Computed values

When a neutral H interstitial in NbCuSe2 (P63mc) (32-atom cell) is calculated with r2SCAN meta-GGA, the near-Fermi-level density of states (DOS, window half-width ≈ 0.4 eV) is 0.254 states/eV per atom.
When tetragonal Tl2PdBr2Cl4(100) (I4/mmm) (13.9 Å slab) is calculated with DFT (PBEsol), the IP is 6.8 eV.
When rhombohedral Ga2CaAs2O7 (R32) is calculated with LMBJ, the calculated VBM–CBM gap is 5.3 eV.
When a neutral Na interstitial in Na2SnF6 (P42/mnm) (36-atom cell, from the pure elements) is calculated with SevenNet-0 (machine-learned potential), the defect formation enthalpy ΔHf is -2.0 eV.
When a neutral selenium-on-molybdenum antisite defect (Se_Mo) (next to 6 Se) in monoclinic ordered TaMoSe3.5Te0.5 (Pm) (cell size N_atoms = 24) is calculated with HISS, the near-Fermi-level density of states (DOS, window half-width ≈ 0.4 eV) is 0.281 states/eV per atom.
When Al substituting for Zn in Lu2ZnO4 (C2/m) (1 in 4) is calculated with r²SCAN+D3(BJ), the M_tot per cell is 1 Bohr magnetons and the largest single-site spin moment (m_max) is 0.077 Bohr magnetons.
When In2CdGeSe4 (I-42m) is calculated with r²SCAN0, the V/N is 27 Å^3/atom.
When hexagonal CoNbP(10-10) (P-62m) (15.6 Å slab) is calculated with HSE06 hybrid DFT (remark: doubtful: it includes the strain energy of another functional's geometry), the surface energy σ is 2.9 J/m^2.
We ran mBEEF on tetragonal Ca11Sr (P4/mmm) and found that its near-Fermi-level density of states (DOS, window half-width ≈ 0.4 eV) is 0.973 states/eV per atom.
When a cesium dopant on a rubidium site (Cs_Rb) in orthorhombic AgKRbP (Amm2) (substituted fraction x = 1/8) is calculated with HSE06 hybrid DFT, the calculated max. energy gap near EF is 1.708 eV and the calculated energy gap between occupied and unoccupied states is 1.708 eV.
When a neutral phosphorus-on-antimony antisite defect (P_Sb) in monoclinic La4SbP2Se (P2/m) (cell size N_atoms = 32) is calculated with HSE06 hybrid DFT, the near-Fermi-level density of states (DOS, window half-width ≈ 0.4 eV) is 0.257 states/eV per atom.
We ran DFT (PBEsol) on a neutral zirconium-on-bismuth antisite defect (Zr_Bi) in trigonal Bi2RuZr6 (P31m) (cell size N_atoms = 27) and found that its near-Fermi-level density of states (DOS, window half-width ≈ 0.4 eV) is 0.991 states/eV per atom.
We ran r2SCAN meta-GGA on orthorhombic FeSN (Pmn21) and found that its magnetic moment is 0.3 μB/atom.
We ran r2SCAN meta-GGA on monoclinic ordered Cu2HfSe2.5S0.5 (Pm) (remark: doubtful) and found that its CBM effective mass is 0.87 m₀.
We ran SG4 on rhombohedral Al3NiHf2 (R-3m) and found that its near-Fermi-level density of states (DOS, window half-width ≈ 0.4 eV) is 0.799 states/eV per atom.
We ran HSE06 hybrid DFT on tetragonal ULi4O5(110) (I4/m) (18.9 Å slab) and found that its surface energy σ is 0.5 J/m^2.
We ran r2SCAN meta-GGA on neutral interstitial hafnium (Hf_i) in hcp hafnium (36-atom supercell, referenced to the pure elements) (remark: doubtful: two programs disagree under PBEsol) and found that its defect formation enthalpy ΔHf is 4.9 eV.
When the (100) surface of ScPd7As2 (I4/mmm) (4.0 Å film) is calculated with HISS (remark: doubtful: it includes the strain energy of another functional's geometry), the surface energy σ is 1.2 J/m^2.
We ran HSE12 on rhombohedral AuCs5As2(11-20) (R-3m) (6.1 Å slab) and found that its calculated VBM–CBM gap is 0.4 eV.
When a neutral Mo-on-Zr antisite (site 2 of 4) in HfZr4MoN6 (Pm) (24-atom cell) is calculated with HSE12s, the near-Fermi-level density of states (DOS, window half-width ≈ 0.4 eV) is 0.361 states/eV per atom.
When monoclinic ordered Hf0.5Zr0.5TiCN (C2/m) is calculated with HISS, the calculated VBM–CBM gap is 0.0 eV.
We ran r2SCAN meta-GGA on a lead dopant on a tin site (Pb_Sn) in tetragonal SnNiZr4 (P4/mcc) (substituted fraction x = 1/4) and found that its a is 6.693 Å, its cell parameter along the c axis is 5.626 Å, its average bond length at the dopant site (10 nearest neighbors) is 3.000 Å and its atomic volume change ΔΩ/Ω0 is 0.616 %.
When a neutral tellurium-site vacancy (V_Te) (site 3 of 4) in triclinic ordered Hf0.6Zr0.4S1.2Te0.8 (P1) (30-atom supercell, referenced to the pure elements) is calculated with r2SCAN meta-GGA (remark: doubtful: it includes the strain energy of another functional's geometry), the defect formation enthalpy ΔHf is 2.8 eV.
When a nitrogen dopant on a phosphorus site (N_P) (site 1 of 2) in trigonal In6P2As3Sb (P3m1) (substituted fraction x = 1/6) is calculated with PET-MAD-S 1.6 (machine-learned potential), the energy of substitution is 1.5 eV.